We ran r2SCAN on a Zn atom (bonded to 4 O; 3.84 Å from the defect) at interstitial H (charge -1; as H on metal; nearest metals In at 1.9 Å, In at 1.9 Å, Ga at 2.8 Å, Ga at 2.9 Å and In at 3.2 Å) in amorphous In-Ga-Zn oxide (In:Ga:Zn = 4:2:3) (remark: not checked against measurements; a learned potential made the glass; usually not the lowest form at this charge; without the cell's charged background, about 0.2 eV higher per unit of positive charge; with the core hole its sign may differ) and found that its initial-state Zn 1s binding-energy shift (relative to its element's mean in the defect-free film) is -0.38 eV and its initial-state Zn 1s binding-energy shift (relative to the same atom without the defect) is 0.01 eV. We ran HSE06 on r²SCAN geometries on an In atom (bonded to 5 O; 3.53 Å from the defect) at interstitial H (charge +1; as a hydroxyl; nearest metals In at 2.6 Å, In at 2.6 Å, Ga at 2.8 Å, Zn at 3.4 Å and In at 3.5 Å) in low-density a-InGaZnO4 model with ρ = 4.75 g·cm⁻³ (remark: such values missed their lab check, which had only other elements; a learned potential made the glass) and found that its quadrupole coupling C_Q of ¹¹⁵In is -335 MHz. When gaseous IrCl(OH) (name: chloro(hydroxo)iridium) is calculated with B2GP-PLYP-D3(BJ)//ωB97X-D3(BJ) (remark: not checked against measurements; not a one-electron transition, so may not be a spectrum's first strong band), the vertical ionization energy is 9.60 eV. We ran r²SCAN+rVV10 on the band of the bend of NH bonded to two Si (mixed with the torsion of NH2 bonded to Si; the 4th highest in wavenumber of 4 such; one mode per cell) at the reacting site before the step N-HfCl3* + NH3 → N-HfCl2(NH2)* + HCl (earlier: HfCl4 binds at N-H and loses Cl as HCl) on (0001) surface of β-Si3N4 bearing 6.0 NH2 and 6.0 NH per square nanometer (computational cell 1.5 nm² in area) (remark: not checked against measurements) and found that its infrared intensity (per cell, field normal to the surface) is 0.5 km/mol. When the reaction triazole* → triazole at a full inhibitor layer of 1,2,4-triazole (bound by triazole + OH* → C2H2N3* + H2O; 2.7 per nm²) on amorphous Al2O3 surface with an OH density of 7.2 nm⁻² (1.11 nm² of surface per supercell) is calculated with optB88-vdW//r²SCAN+rVV10 (remark: r2SCAN+rVV10 missed its lab check on layers' densities and losses; one patch of a glass that a learned potential made; the saddle may be that of another motion; the slab has a lower form), the activation barrier is 0.88 eV. We ran ωB97M-V/C-PCM//B3LYP-D4 with no outer waters on the ligand exchange reaction [Ru(H2O)6]²⁺ + NH3 → [Ru(NH3)(H2O)5]²⁺ + H2O in water (remark: the same calculation in ωB97M-V/SMD missed its lab check) and found that its log10 of the binding constant at 25 °C is 9.4. When gaseous C4H3N2 (SMILES [c]1cncnc1) is calculated with ωB97M-V//ωB97X-D3(BJ) (remark: not checked against measurements), the adiabatic electron affinity is 1.88 eV. When substitutional Zr on the C site in 4H-SiC (P63mc) (4H, C(k) site, q = +2, off-center Zr, no phonon-carrier scattering, n_def = 1×10²⁰ cm⁻³, orientational average) is calculated with PBEsol (partly with r²SCAN force constants) + T-matrix and Boltzmann transport (remark: the same calculation in r2SCAN missed its lab check on dopants that give free carriers; from a small supercell, whose images affect the defect strongly), the lattice thermal conductivity at 300 K (with only the defect's mass change) is 168 W/(m K).